DFT results

Calculations on Sn2CuTe3 (Immm) (+2.4% [100] uniaxial strain) with PET-OMAD-S (machine-learned potential) yield an E_strained − E_unstrained of 2.398 meV/atom and an applied uniaxial stress (σ > 0 for tension) of 1.105 GPa. Calculations on SrScPt2Ga2 (P-3m1) with SevenNet-l3i5 (machine-learned potential) (remark: without LO-TO splitting) yield a highest Γ-point phonon frequency of 202 cm⁻¹. With vdW-DF-C09, we obtain for Ni2In-type Mn2Sn (P63/mmc) (no spin) a calculated energy gap of 0.00 eV. Calculations on Au2NaAs (Cmcm) with M06-HF (remark: doubtful: the step to a band edge, which was taken from another method's bands, may not hold here) yield a calculated smallest direct gap of 5.448 eV. Calculations on AlNa2H5 (P4/mmm) (ε_biax = +3.6% in the (110) plane) with r2SCAN+rVV10 yield a harmonic mean of the directional hole effective masses of 0.930 m0, a median energy of optical transitions of 7.435 eV, an E_strained − E_unstrained of 5.801 meV/atom and a direction-averaged in-plane stress σip (positive for tension) of 2.026 GPa. With PBEsol, we obtain for Rb2Cd2PAs (P3m1) a density of 4.157 g/cc, a nearest-neighbor distance averaged over all atoms of 2.874 Å, an a-axis length of 4.459 Å, a lattice parameter c of 11.64 Å and an average distance from the Cd site to its 3 nearest neighbors of 2.590 Å. Calculations on CuAg9 (P4/m) with AM05 yield a mean density of states in a window of roughly ±0.2 eV centred on EF of 0.264 states/eV per atom. With PBEsol, we obtain for Sr2CoWO6 (strontium cobalt tungstate) (Fm-3m) an a-axis length of 7.862 Å, a density of 7.026 g/cc, a nearest-neighbor distance averaged over all atoms of 2.103 Å, a shortest center-to-vertex distance in the Sr coordination polyhedron of 2.780 Å and a distance from Sr to its farthest first-shell neighbor of 2.780 Å.